DFT results

* monoclinic Y4ScInN6 in Cm: DFT-PBE hole mass (harmonic mean over directions) 0.578 m_e, energy of mixing from Sc5InN6 and Y5InN6 in the C2/m structure 24.53 meV/atom
* cubic NaLi3TiSe4 in P-43m: DFT (LDA) hole mass (harmonic mean over directions) 1.379 m_e
* orthorhombic ordered AlP0.5As0.5 in Pmn21: DFT (LDA) (remark: doubtful) hole mass (harmonic mean over directions) 0.451 m_e
* Mg2Br3Cl in Cm: PBE+D3(BJ) (remark: doubtful) hole mass (harmonic mean over directions) 0.922 m_e
* MgZnSiO4 in Imma: DFT-PBE hole mass (harmonic mean over directions) 1.163 m_e
* tetragonal Ba4F4BrClI2 in I4mm: DFT-PBEsol (remark: doubtful) hole mass (harmonic mean over directions) 1.105 m_e
* Cd4Hg2SeSTe4 in C2: DFT (r2SCAN) hole mass (harmonic mean over directions) 0.141 m_e, energy of mixing from Cd2HgSTe2 and Cd2HgSeTe2 in the Imm2 structure -0.178 meV/atom
* TlAg3Se2 in C2/m: DFT (r2SCAN) hole mass (harmonic mean over directions) 0.348 m_e